[LAK] MoS₂, Sb_{S} in a sheet, 12.5% Sb substitution: total magnetization of the cell = 1 Bohr magnetons, maximum spin magnetic moment on a single atom = 0.151 Bohr magnetons
[vdW-DF-cx] Al₂NP [P3m1, No. 156], Si_{Al} (4-fold site), -2% biaxial strain in the (0001) plane (indexed on the ordered cell), 1 in 18 (remark: doubtful: differences from other cells or methods may come from unequal k-meshes, smearings or other settings): total magnetization of the cell = 0.003 Bohr magnetons, maximum spin magnetic moment on a single atom = 0.000 Bohr magnetons
[PBEsol] K₅CuSb₂ [R3̄m, No. 166], Sn_{Sb}, +1.2% biaxial strain in the (0001) plane (indexed on the ordered cell), 1 in 8: total magnetization of the cell = 1 Bohr magnetons, maximum spin magnetic moment on a single atom = 0.086 Bohr magnetons
[PBE] Sr₂GaVO₆ [Fm3̄m, No. 225], neutral Ga_{V}, 40-atom host supercell (remark: doubtful): total magnetization of the cell = 0.199 Bohr magnetons, maximum spin magnetic moment on a single atom = 0.016 Bohr magnetons
[PBEsol] KNO₃-III, Ba_{K}, substituted fraction x = 1/7: total magnetization of the cell = 0.967 Bohr magnetons, maximum spin magnetic moment on a single atom = 0.097 Bohr magnetons
[PBE] YAlO₃ [R3, No. 146], P_{O} (next to 2 Al), 8.33% P substitution: total magnetization of the cell = 1 Bohr magnetons, maximum spin magnetic moment on a single atom = 0.410 Bohr magnetons
[optB88-vdW] LiLa₄CuO₈ [Cmmm, No. 65], neutral Fᵢ, 28-atom host supercell: total magnetization of the cell = 1 Bohr magnetons, maximum spin magnetic moment on a single atom = 0.146 Bohr magnetons
[PBEsol] K₃ZnH₅ [I4/mcm, No. 140], Sr_{K} (10-fold site), substituted fraction x = 1/12 (remark: doubtful): total magnetization of the cell = 0.205 Bohr magnetons, maximum spin magnetic moment on a single atom = 0.019 Bohr magnetons
[r2SCAN+D3(BJ)] CsRbSnI₆ [F4̄3m, No. 216], Te_{I}, 16.7% Te substitution (remark: doubtful): total magnetization of the cell = 1.031 Bohr magnetons, maximum spin magnetic moment on a single atom = 0.382 Bohr magnetons
[SCAN] cristobalite-like BPO₄, neutral Bᵢ, 30-atom host supercell: total magnetization of the cell = 1 Bohr magnetons, maximum spin magnetic moment on a single atom = 0.361 Bohr magnetons
[PBE] K₂Be₂AsP [P6̄m2, No. 187], Ge_{As}, substituted fraction x = 1/4 (remark: doubtful: the moment doesn't fit the electron count, so bands are partly filled on this k-mesh): total magnetization of the cell = 0.556 Bohr magnetons, maximum spin magnetic moment on a single atom = 0.067 Bohr magnetons
[mBJ] Ga₃Al₂N₅ [I4̄m2, No. 119], Zn_{Al}, 25% Zn substitution: total magnetization of the cell = 1 Bohr magnetons, maximum spin magnetic moment on a single atom = 0.180 Bohr magnetons